| compound | symmetry | case | theory | remark | result |
|---|---|---|---|---|---|
| K2Li2SeTe | P4mm | +2.4% uniaxial strain along [110] | r2SCAN | - | lowest zone-centre optic mode frequency (negative when imaginary) 78.75 cm-1; ε<sub>∞</sub> (isotropic average) 3.916; mean long-wavelength refractive index 1.979 |
| Fe<sub>3</sub>GaZn<sub>2</sub> | No. 191 | - | MACE-MPA-0 (machine-learned potential) | not the ground state | volume per atom 15.3 A^3/atom |
| Sc<sub>3</sub>PdC | No. 140 | - | MACE-MPA-0 (machine-learned potential) | - | volume per atom 17.7 A^3/atom |
| YPtAuAg | No. 119 | +0.5% [001] uniaxial strain | r2SCAN | without LO-TO splitting | highest optical phonon frequency at Γ 186 cm-1 |
| Ti<sub>2</sub>TaMoNb<sub>2</sub>C<sub>6</sub> | No. 5 | -1.5% biaxial (001) strain at constant perpendicular cell length | PET-MAD-S 1.6 (machine-learned potential) | - | lowest zone-centre optic mode frequency (negative when imaginary) 98.50 cm-1 |
| PrGaSe2 | Pm | - | PBEsol | - | largest atomic spin magnetic moment 1.937 μB |
| PbMg<sub>3</sub>SeTe<sub>3</sub> | No. 156 | - | LDA | - | volume per atom 33.6 A^3/atom |
| K<sub>3</sub>RbIn<sub>2</sub>Sb<sub>2</sub> | No. 6 | with the lattice vectors of K<sub>3</sub>RbAg<sub>2</sub>Sb<sub>2</sub> | PBEsol | without LO-TO splitting | highest optical phonon frequency at Γ 162 cm-1 |
| Ba<sub>2</sub>TlTaO<sub>6</sub> | No. 225 | - | r2SCAN | - | static k value 41.3 |
| GdIr2Si2 | I4/mmm | -1% biaxial strain in the (001) plane | r2SCAN | - | D(E) averaged from about 0.4 eV below to about 0.4 eV above E<sub>F</sub> 0.296 states/eV per atom; maximum zone-centre vibrational frequency of the computational cell 474.3 cm-1; largest atomic spin magnetic moment 7.170 μB; ΔE vs. the undeformed cell 4.324 meV atom⁻¹; average in-plane stress (tensile positive) -4.205 GPa |
| Ag<sub>3</sub>PS<sub>4</sub> | No. 31 | - | HSE06 | - | distance from phosphorus to the furthest atom in its first coordination sphere 2.064 Å |
| SrAs<sub>2</sub>Se<sub>4</sub> | No. 1 | - | MS-PBEl | - | CBM effective mass 0.39 m₀ |